Crystal & Symmetry & Case & lab value & Method & Remark & Result \\
\hline
chalcopyrite ZnGeAs$_{2}$ & - & - & band gap 1.16 eV (thermal gap, extrapolated to 0 K, conductivity) & r2SCAN+rVV10 & - & theoretical minimum direct energy gap 0.67 eV \\
AgCuCdSiS4 & Pc & - & - & an optimally tuned hybrid (PBE-based) & - & SR exact-exchange weight from optimal tuning 29.5 %; spread of the Wannier function used for tuning 2.17 Å² \\
Nb2OsB2 & P4/mnc & - & - & PBEsol & - & magnetization M 0.00 μB per atom \\
Sr2Ni & Pnma & - & - & r2SCAN & the magnetic order is undecided & maximum magnetic moment on an individual atom 0.37 Bohr magnetons; μ_0M_s 0.00 T; absolute spin polarisation at the Fermi level 0.00 %; energy change from FM to the most stable non-FM ordering -3 meV per magnetic atom \\
Ge$_{3}$N$_{4}$ & P31c, #159 & - & - & HSE06 & - & theoretical E$_{gap}$ 3.83 eV \\
TiPb$_{3}$O$_{5}$ & P2$_{1}$/m, #11 & - & - & r2SCAN & - & volume per atom 16.5 Å^3/atom \\
TiZrTe$_{3}$ & P2$_{1}$/m, #11 & - & - & r2SCAN+rVV10 & - & ΔE$_{f}$ -0.97 eV/atom \\
In$_{2}$RhGd & Cmcm, #63 & - & - & r2SCAN & - & calculated density 9.30 g cm⁻³; E$_{compound}$ − E$_{competing}$ phases -19 meV atom⁻¹; cohesive energy E$_{c}$ 4.27 eV/atom; total density of states (TDOS) at E$_{F}$ 0.49 per eV per atom \\
Mo$_{11}$Hf$_{6}$AuO$_{48}$ & P1, #1 & - & - & r2SCAN+rVV10 & - & compression modulus 36 GPa \\
Hf2Mn3Ir & P63/mmc & (21-30) surface & - & r2SCAN & - & surface energy per unit area 2.23 J/m² \\
Li2FeScO4 & I-4m2 & - & - & r2SCAN+U & - & compression modulus 135 GPa \\
GaInTe & P2$_{1}$/m, #11 & - & - & r2SCAN+rVV10 & - & ΔE$_{f}$ -0.19 eV/atom \\